## amorphous In-Ga-Zn oxide (In:Ga:Zn = 1:1:4), O atom (of those within 4 Å) whose 1s level changes most at an O vacancy (charge +2)
r²SCAN ΔSCF results
remark: not checked against measurements; a learned potential made the glass; without the cell's charged background, about 0.2 eV higher per unit of positive charge; some sites include a lasting rearrangement of the glass
core-level O 1s binding-energy shift (relative to its element's mean in the defect-free film, mean over 16 sites): 0.36 eV
core-level O 1s binding-energy shift (relative to its element's mean in the defect-free film, lowest of 16 sites): -0.69 eV
core-level O 1s binding-energy shift (relative to its element's mean in the defect-free film, highest of 16 sites): 1.28 eV
core-level O 1s binding-energy shift (relative to its element's mean in the defect-free film, mean over the 4 sites where it's bonded to 1 In, 1 Ga and 1 Zn): 0.32 eV
core-level O 1s binding-energy shift (relative to its element's mean in the defect-free film, mean over the 3 sites where it's bonded to 4 Zn): 0.46 eV

## amorphous SiO2 on an amorphous InGaZnO4 substrate (structural model 2), O atom (bonded to 2 Si at 1.60 to 1.62 Å with an angle of 159°; 2.1 Å from the defect's centre; 2.5 Å into the amorphous SiO2 from the interface) at an O vacancy (charge 0; 0.4 Å into the amorphous SiO2 from the interface) in a stack
HSE06 ΔSCF results
remark: atoms' shifts narrowly missed their lab check; one small model of the interface; includes a wider rearrangement of the stack; includes this model's interface dipole
core-level O 1s binding-energy shift (relative to the mean line inside the amorphous InGaZnO4 without the defect): 1.57 eV

## H-covered Ru(0001) (θ = 1 ML, fcc sites), O atom (in C3H2CoNO4; bonded to C; one of 3 alike) of reacted Co(CO)3(NO) (turned into C3HCoNO4 (with H from the slab, on H and Ru)), θ = 0.99 nm⁻²
PBEsol ΔSCF on r²SCAN+rVV10 geometries results
remark: not checked against measurements; other products may be lower; a charge-transfer final state, so the main line may lie higher
core-level O 1s binding-energy shift (relative to O bonded to C in gaseous Co(CO)3(NO), after adding the adsorbate-free surface's work function): -1.94 eV

## a-InGaZnO4 at a low density of 5.53 g/cm³, O atom (of those within 4 Å) whose 1s level changes most at an O vacancy (charge +2)
HSE06 ΔSCF on r²SCAN geometries results
remark: not checked against measurements; a learned potential made the glass; without the cell's charged background, about 0.2 eV higher per unit of positive charge; some sites include a lasting rearrangement of the glass
core-level O 1s binding-energy shift (relative to its element's mean in the defect-free film, mean over the 4 sites where it's bonded to 1 In, 1 Ga and 2 Zn): 0.45 eV

## hydroxylated α-cristobalite SiO2(101) (single silanols, 4.9 OH/nm²), O atom (in C2H8HfInO3; bonded to H and Hf; accepting an H bond from O) of the adsorbed product of the step Hf-O-H* + InMe3 → Hf-O-InMe2* + CH4 (earlier: HfCl4 binds at O-H and loses Cl as HCl, then H2O replaces the grafted group's Cl with OH, releasing HCl (three times)), θ = 0.61 nm⁻²
PBEsol ΔSCF on r²SCAN+rVV10 geometries results
remark: not checked against measurements; the product may have lower forms
core-level O 1s binding-energy shift (relative to O bonded to 2 H in gaseous H2O): -2.20 eV

## monoclinic hafnium(IV) oxide (P21/c, monoclinic), H interstitial adjacent to a native O interstitial (H_i–O_i), charge +1, on the O site with 3 Hf at 2.04 to 2.14 Å, atom: O with 1 O at 1.50 Å and 3 Hf at 2.20 to 2.21 Å, bonded to the defect's own O
r²SCAN ΔSCF results
remark: such values missed their lab check
core-level O 1s binding-energy shift (relative to the same site in the perfect crystal): 2.86 eV
core-level O 1s binding-energy shift (relative to the mean over O's sites in the perfect crystal): 2.62 eV
initial-state part of the O 1s shift (relative to the same site in the perfect crystal): 2.80 eV
final-state (screening) part of the O 1s shift (relative to the same site in the perfect crystal): 0.06 eV

## ordered Hf0.5Zr0.5O2 (Pc, monoclinic), oxygen–zirconium divacancy (Va_O–Va_Zr), polar orthorhombic phase, Hf and Zr in alternate (001) planes, charge -2, on the O site with 2 Zr at 2.04 to 2.16 Å and 1 Hf at 2.13 Å, atom: O with 2 Hf at 2.06 to 2.08 Å and 1 Zr at 2.12 Å, 2.3 Å from the defect
r²SCAN ΔSCF results
remark: such values missed their lab check
core-level O 1s binding-energy shift (relative to the same site in the perfect crystal): -1.12 eV
core-level O 1s binding-energy shift (relative to the mean over O's sites in the perfect crystal): -0.90 eV
initial-state part of the O 1s shift (relative to the same site in the perfect crystal): -1.08 eV
final-state (screening) part of the O 1s shift (relative to the same site in the perfect crystal): -0.04 eV

## β-Si3N4(0001) surface with 6.0 NH2 and 6.0 NH groups per nm², O atom (bonded to H and C; accepting an H bond from N, donating an H bond to O) of intact adsorbed hexafluoroacetylacetone (enol), θ = 0.67 nm⁻²
PBEsol ΔSCF on r²SCAN+rVV10 geometries results
remark: not checked against measurements; at best metastable, as a reacted form is lower
core-level O 1s binding-energy shift (relative to O bonded to H and C in gaseous Hhfac): -4.39 eV

## amorphous HfO2 between Pt(111) electrodes, O atom (bonded to 4 Hf at 2.07 to 2.37 Å; 3.1 Å into the amorphous HfO2 from the electrode's outer plane) in a stack
PBEsol ΔSCF on r²SCAN geometries results
remark: atoms' shifts narrowly missed their lab check; one small model of the interface; the stack has a lower, rebuilt form; the shift's zero is unsure by a few tenths of an eV
core-level O 1s binding-energy shift (relative to the mean line 3 to 5.5 Å from the metal in the amorphous HfO2): 0.16 eV
initial-state part of the O 1s shift (relative to the mean line 3 to 5.5 Å from the metal in the amorphous HfO2): 0.37 eV
final-state (screening) part of the O 1s shift (relative to the mean line 3 to 5.5 Å from the metal in the amorphous HfO2): -0.21 eV

## SiO2/Si(001) structure after nitridation, O atom (bonded to 2 Si at 1.63 Å with an angle of 162°; 0.9 Å into the Si from the interface) in a stack
HSE06 ΔSCF results
remark: atoms' shifts narrowly missed their lab check; one small model of the interface; includes this model's interface dipole
core-level O 1s binding-energy shift (relative to the mean line inside the amorphous SiO2): -1.20 eV

## chlorine-passivated Si(100)-2×1 surface with a single Cl on every dimer atom, O atom (in C3H6O; bonded to C, and to Si of the surface) of reacted acetone (inserted into a surface Si-Si bond), θ = 0.85 nm⁻²
r²SCAN ΔSCF on r²SCAN+rVV10 geometries results
remark: not checked against measurements; other products may be lower
core-level O 1s binding-energy shift (relative to O bonded to C in gaseous acetone): -0.67 eV
initial-state part of the O 1s shift (relative to O bonded to C in gaseous acetone): 1.96 eV
final-state (screening) part of the O 1s shift (relative to O bonded to C in gaseous acetone): -2.63 eV

## a-Al2O3 on a-SiO2, O atom (bonded to 1 Si at 1.60 Å and 1 Al at 1.73 Å with an angle of 109°; 4.7 Å from the defect's centre; 0.5 Å into the amorphous Al2O3 from the interface) at an O vacancy (charge 0; 1.7 Å into the amorphous SiO2 from the interface) in a stack
PBEsol ΔSCF on HSE06 geometries results
remark: atoms' shifts narrowly missed their lab check; one small model of the interface
core-level O 1s binding-energy shift (relative to the same atom without the defect): 0.03 eV
initial-state part of the O 1s shift (relative to the same atom without the defect): 0.03 eV
final-state (screening) part of the O 1s shift (relative to the same atom without the defect): 0.00 eV

## monoclinic gallium sesquioxide, Mg atom occupying a Ga lattice site adjacent to a vacant O site (Mg_Ga–Va_O), charge -1, on the O site with 3 Ga at 1.84 to 1.94 Å and the Ga site with 6 O at 1.94 to 2.07 Å, atom: O with 2 Ga at 1.81 to 1.91 Å and 1 Mg at 1.97 Å, 2.0 Å from the defect
r²SCAN ΔSCF results
remark: such values missed their lab check
core-level O 1s binding-energy shift (relative to the same site in the perfect crystal): -0.77 eV
core-level O 1s binding-energy shift (relative to the mean over O's sites in the perfect crystal): -1.00 eV
initial-state part of the O 1s shift (relative to the same site in the perfect crystal): -0.87 eV
final-state (screening) part of the O 1s shift (relative to the same site in the perfect crystal): 0.10 eV

## monoclinic zirconium(IV) oxide (P21/c, monoclinic), F interstitial adjacent to a H interstitial (F_i–H_i), charge 0, atom: O with 1 H at 0.97 Å, 3 Zr at 2.21 to 2.37 Å, 1 F at 2.27 Å and 2 O at 2.51 to 2.69 Å, 1.0 Å from the defect
r²SCAN ΔSCF results
remark: such values missed their lab check
core-level O 1s binding-energy shift (relative to the same site in the perfect crystal): 1.87 eV
core-level O 1s binding-energy shift (relative to the mean over O's sites in the perfect crystal): 1.65 eV
initial-state part of the O 1s shift (relative to the same site in the perfect crystal): 1.17 eV
final-state (screening) part of the O 1s shift (relative to the same site in the perfect crystal): 0.70 eV

## bare Rh(111) slab, O atom (bonded to S, and to Rh of the surface) of intact adsorbed SOCl2, θ = 1.01 nm⁻²
r²SCAN ΔSCF on r²SCAN+rVV10 geometries results
remark: not checked against measurements; at best metastable, as a reacted form is lower
core-level O 1s binding-energy shift (relative to O bonded to S in gaseous SOCl2, after adding the adsorbate-free surface's work function): -3.02 eV
initial-state part of the O 1s shift (relative to O bonded to S in gaseous SOCl2, after adding the adsorbate-free surface's work function): 0.14 eV
final-state (screening) part of the O 1s shift (relative to O bonded to S in gaseous SOCl2, after adding the adsorbate-free surface's work function): -3.16 eV

## a-HfO2 on a-In3GaZn2O8, O atom (bonded to 3 In at 2.05 to 2.25 Å and 1 Hf at 2.26 Å; 0.7 Å into the amorphous In3GaZn2O8 from the interface) in a stack
PBEsol ΔSCF on HSE06 geometries results
remark: atoms' shifts narrowly missed their lab check; one small model of the interface
core-level O 1s binding-energy shift (relative to the mean line inside the amorphous In3GaZn2O8): 0.04 eV
initial-state part of the O 1s shift (relative to the mean line inside the amorphous In3GaZn2O8): 0.12 eV
final-state (screening) part of the O 1s shift (relative to the mean line inside the amorphous In3GaZn2O8): -0.08 eV

## a-La2O3 on a-SiO2, O atom (bonded to 1 Si at 1.62 Å and 3 La at 2.52 to 2.87 Å; 0.3 Å into the amorphous La2O3 from the interface) in a stack
r²SCAN ΔSCF on HSE06 geometries results
remark: atoms' shifts narrowly missed their lab check; one small model of the interface
core-level O 1s binding-energy shift (relative to the mean line inside the amorphous La2O3): 2.13 eV

## amorphous indium gallium zinc oxide with an atomic ratio of In:Ga:Zn = 3:1:1, O atom (neighbours Ga at 1.88 Å (which has 4 O), Zn at 2.17 Å (4 O), In at 2.20 Å (6 O), In at 2.23 Å (5 O); 2.69 Å from the defect) at an O vacancy (charge +2; the missing O was bonded to 3 In and 1 Ga; nearest metals Ga at 2.1 Å, In at 2.5 Å, In at 2.5 Å, In at 2.7 Å and In at 3.3 Å)
HSE06 ΔSCF on r²SCAN geometries results
remark: not checked against measurements; a learned potential made the glass; without the cell's charged background, about 0.2 eV higher per unit of positive charge
core-level O 1s binding-energy shift (relative to its element's mean in the defect-free film): 0.58 eV

## disilicon dinitride oxide (Cmc21, orthorhombic), vacant O site (Va_O), charge -2, atom: O with 2 Si at 1.63 to 1.67 Å, 3.6 Å from the defect
PBEsol ΔSCF on r²SCAN geometries results
remark: such values missed their lab check; less sure, as charge may have moved towards the hole
core-level O 1s binding-energy shift (relative to the perfect crystal): -1.97 eV

## amorphous In-Ga-Zn oxide (In:Ga:Zn = 1:1:2), O atom (of a hydroxyl; neighbours Ga at 1.91 Å (which has 4 O), Zn at 2.00 Å (4 O); H at 0.968 Å; 0.97 Å from the defect) at interstitial H (charge +1; as a hydroxyl; nearest metals Ga at 2.4 Å, Zn at 2.5 Å, Ga at 3.2 Å, In at 3.3 Å and In at 3.6 Å)
LAK ΔSCF on r²SCAN geometries results
remark: a learned potential made the glass; without the cell's charged background, about 0.2 eV higher per unit of positive charge
core-level O 1s binding-energy shift (relative to its element's mean in the defect-free film): 2.43 eV

## amorphous ternary oxide containing gallium and zinc in a mole ratio of 5 to 1, O atom (of a hydroxyl; neighbours Ga at 1.89 Å (which has 5 O), Ga at 1.94 Å (3 O); H at 0.970 Å; 0.97 Å from the defect) at interstitial H (charge -1; as a hydroxyl; nearest metals Ga at 2.4 Å, Ga at 2.4 Å, Zn at 2.9 Å, Ga at 2.9 Å and Ga at 3.3 Å)
LAK ΔSCF on r²SCAN geometries results
remark: a learned potential made the glass; metals trap two of the electrons, and in HSE06 such forms are almost never as stable as charge +1; without the cell's charged background, about 0.2 eV higher per unit of positive charge
core-level O 1s binding-energy shift (relative to its element's mean in the defect-free film): 1.78 eV

## amorphous indium gallium zinc oxide with an atomic ratio of In:Ga:Zn = 1:2:1, O atom (neighbours Ga at 1.90 Å (which has 4 O), Zn at 1.99 Å (4 O), In at 2.13 Å (6 O), In at 2.20 Å (6 O)), quenched, defect-free, sample ID 4
LAK ΔSCF on r²SCAN geometries results
remark: not checked against measurements; a learned potential made the glass
core-level O 1s binding-energy shift (relative to its element's mean in the defect-free film): 0.52 eV

## amorphous Al2O3 with 7.2 OH groups/nm², O atom (bonded to H and C, and to Al of the surface) of intact adsorbed tBuOH, θ = 0.90 nm⁻²
PBEsol ΔSCF on r²SCAN+rVV10 geometries results
remark: not checked against measurements; one small patch, and a learned potential made the glass; the surface is metastable, as it has a lower form
core-level O 1s binding-energy shift (relative to O bonded to H and C in gaseous tBuOH): 0.90 eV

## amorphous ternary oxide containing gallium and zinc in a mole ratio of 1 to 2, O atom (of a hydroxyl; neighbours Zn at 2.03 Å (which has 4 O), Zn at 2.12 Å (4 O), Zn at 2.13 Å (4 O); H at 0.972 Å; 0.97 Å from the defect) at interstitial H (charge +1; as a hydroxyl; nearest metals Zn at 2.5 Å, Zn at 2.5 Å, Zn at 2.5 Å, Zn at 2.9 Å and Ga at 2.9 Å)
r²SCAN ΔSCF results
remark: a learned potential made the glass; without the cell's charged background, about 0.2 eV higher per unit of positive charge
core-level O 1s binding-energy shift (relative to its element's mean in the defect-free film): 1.64 eV

## SiO2/4H-SiC (polar faces), O atom (bonded to 1 H at 0.98 Å and 2 Si at 1.76 Å; 4.2 Å from the defect's centre; 4.3 Å into the amorphous SiO2 from the interface at the Si face (0001) of 4H-SiC) at an O vacancy (charge +2; 3.8 Å into the amorphous SiO2 from the interface at the C face (000-1) of 4H-SiC) in a stack
r²SCAN ΔSCF on HSE06 geometries results
remark: atoms' shifts narrowly missed their lab check; one small model of the interface; atoms move off their sites; not converged with the cell's size
core-level O 1s binding-energy shift (relative to the mean line inside the amorphous SiO2 without the defect): 3.88 eV

## amorphous ternary oxide containing indium and gallium in a mole ratio of 1 to 1, O atom (neighbours Ga at 1.99 Å (which has 4 O), In at 2.06 Å (5 O), In at 2.18 Å (6 O), In at 2.22 Å (7 O); 2.48 Å from the defect) at interstitial H (charge -1; as H on metal; nearest metals Ga at 1.7 Å, In at 2.0 Å, In at 2.7 Å, Ga at 3.0 Å and In at 3.6 Å)
HSE06 ΔSCF on r²SCAN geometries results
remark: not checked against measurements; a learned potential made the glass; usually not the lowest form at this charge; without the cell's charged background, about 0.2 eV higher per unit of positive charge
core-level O 1s binding-energy shift (relative to its element's mean in the defect-free film): -0.26 eV

## SiO2 on (001)-oriented Si0.75Ge0.25 strained to match the silicon lattice, O atom (bonded to 2 Si at 1.60 to 1.64 Å with an angle of 146°; 3.2 Å from the defect's centre; 0.8 Å into the amorphous SiO2 from the interface) at a Si dangling bond (backed by two Si and one Ge, a model of the Pb1 centre) (charge -1; 0.7 Å into the Si0.75Ge0.25 from the interface) in a stack
HSE06 ΔSCF results
remark: atoms' shifts narrowly missed their lab check; one small model of the interface; the alloy is an ordered stand-in
core-level O 1s binding-energy shift (relative to the same atom without the defect): -0.74 eV

## Mo(110)–amorphous Al2O3–Mo(110) junction with O added at an areal density of 6.2 nm⁻², O atom (bonded to 1 Al at 1.87 Å and 3 Mo at 2.06 to 2.29 Å; 2.9 Å from the defect's centre; 1.4 Å outside the electrode's outer plane) at interstitial H (1.1 Å outside the electrode's outer plane) in a stack
r²SCAN ΔSCF results
remark: atoms' shifts narrowly missed their lab check; one small model of the interface; the stack has a lower, rebuilt form; the shift's zero is unsure by a few tenths of an eV
core-level O 1s binding-energy shift (relative to the mean line 3 to 5.5 Å from the metal in the amorphous Al2O3 without the defect): -1.17 eV

## amorphous indium gallium zinc oxide with an atomic ratio of In:Ga:Zn = 4:1:1, O atom (neighbours In at 2.16 Å (which has 6 O), In at 2.17 Å (6 O), In at 2.25 Å (5 O), In at 2.45 Å (6 O)), quenched, defect-free, sample ID 3
HSE06 ΔSCF on r²SCAN geometries results
remark: not checked against measurements; a learned potential made the glass
core-level O 1s binding-energy shift (relative to its element's mean in the defect-free film): -0.17 eV

## amorphous In-Ga-Zn oxide (In:Ga:Zn = 5:1:6), O atom (neighbours Zn at 1.91 Å (which has 4 O), Zn at 1.98 Å (4 O), In at 2.10 Å (4 O); 1.74 Å from the defect) at an O vacancy (charge +2; the missing O was bonded to 2 In and 2 Zn; nearest metals In at 2.2 Å, Zn at 2.2 Å, Zn at 2.2 Å, In at 2.3 Å and Zn at 3.6 Å)
r²SCAN ΔSCF results
remark: not checked against measurements; a learned potential made the glass; includes a lasting rearrangement of the glass; without the cell's charged background, about 0.2 eV higher per unit of positive charge
core-level O 1s binding-energy shift (relative to its element's mean in the defect-free film): 0.08 eV

## Ir(111), with a quarter layer of O in fcc hollows (2×2), O atom (bonded to N) of intact adsorbed N2O, coverage 0.98 per nm²
r²SCAN ΔSCF on r²SCAN+rVV10 geometries results
remark: not checked against measurements; at best metastable, as a reacted form is lower
core-level O 1s binding-energy shift (relative to O bonded to N in gaseous N2O, after adding the adsorbate-free surface's work function): -2.69 eV
initial-state part of the O 1s shift (relative to O bonded to N in gaseous N2O, after adding the adsorbate-free surface's work function): 0.99 eV
final-state (screening) part of the O 1s shift (relative to O bonded to N in gaseous N2O, after adding the adsorbate-free surface's work function): -3.68 eV

## clean TiN(100) surface, O atom (in CO; bonded to C) of the adsorbed product of the step Ru(dmbd)(CO)3 → Ru(dmbd)(CO)2* + CO* (dmbd = 2,3-dimethylbutadiene), θ = 0.86 nm⁻²
RPBE ΔSCF on r²SCAN+rVV10 geometries results
remark: not checked against measurements; the product may have lower forms
core-level O 1s binding-energy shift (relative to O bonded to C in gaseous Ru(dmbd)(CO)3, after adding the adsorbate-free surface's work function): -3.47 eV